DFT results

We ran r²SCAN+U on tetragonal Nb2Ti2SrO6 (P4/mmm, No. 123) and found that its number of electrons in occupied 3d states per Ti atom is 2.2, its centre of gravity of the occupied Ti 3d states with respect to the Fermi energy is -4.16 eV, its number of electrons in occupied 4d states per Nb atom is 3.6, its centre of gravity of the occupied Nb 4d states with respect to the Fermi energy is -3.08 eV, its number of electrons in occupied 2p states per O atom is 5.0 and its centre of gravity of the occupied O 2p states with respect to the Fermi energy is -5.40 eV.